At the r2SCAN level, Zr5Mn (space group P4/mmm) shows a μ_0M of 0.30 T and a degree of spin polarisation at the Fermi energy of -24 %.
At the r2SCAN+rVV10 level, monoclinic BiGaCl4 (space group C2/c, #15) shows a m_e* along b of 0.49 mₑ, a conduction-band effective mass at 14° from the c axis of 0.84 mₑ and a m_n* at 14° to the bc-plane normal of 2.2 mₑ.
At the r2SCAN+U+rVV10 level, Rb3Ag2VBr9 (space group P-3m1) shows an atomic volume of 30.4 Å^3/atom.
At the r2SCAN level, monoclinic Zr4Nb2Ga3N3 (space group C2/c, #15) shows a 4d orbital population per Zr atom (occupied states) of 2.7, an occupied Zr 4d band centre relative to E_F of -3.12 eV, a 4d orbital population per Nb atom (occupied states) of 3.9, an occupied Nb 4d band centre relative to E_F of -2.99 eV, a 4s orbital population per Ga atom (occupied states) of 1.1 and an occupied Ga 4s band centre relative to E_F of -6.55 eV.
According to r2SCAN, LaScHfPt2 (space group I-4m2) has a density of states at the Fermi level with spin-orbit coupling of 0.80 per eV per atom and an E_coh (SOC) of 5.89 eV per atom.
According to r2SCAN, orthorhombic Hf3CuZn3 (space group Imm2, #44) has a 5d orbital population per Hf atom (occupied states) of 3.4, an occupied Hf 5d band centre relative to E_F of -1.82 eV, a 3d orbital population per Cu atom (occupied states) of 9.7, an occupied Cu 3d band centre relative to E_F of -3.42 eV, a 3d orbital population per Zn atom (occupied states) of 9.9 and an occupied Zn 3d band centre relative to E_F of -7.29 eV.
According to r2SCAN+rVV10, tetragonal C33H20 (space group I-4, #82) has a splitting of the top two valence bands of 0.00 eV.
At the r2SCAN+U level, cubic BiCu3Co4O12 (space group Im-3, #204) shows a magnetization M of 0.00 μ_B/atom.
At the r2SCAN level, Ta4Nb2Si3C3 (space group C2/c) shows an enthalpy of formation of -0.59 eV per atom.
According to r2SCAN, cubic La4NiIn12 (space group Im-3m, #229) has a 5s orbital population per In atom (occupied states) of 1.1, an occupied In 5s band centre relative to E_F of -5.35 eV, a 5p orbital population per In atom (occupied states) of 1.9 and an occupied In 5p band centre relative to E_F of -2.65 eV.
At the r2SCAN level, monoclinic HoMoO4Cl (space group C2/m, #12) shows a Cl NQCC (absolute value) of 7.96 MHz and a highest Cl NQR frequency of 4.11 MHz.
At the r2SCAN+U level, cubic Sr2MnTiO6 (space group Fm-3m, #225) shows an electron band mass of 0.50 mₑ.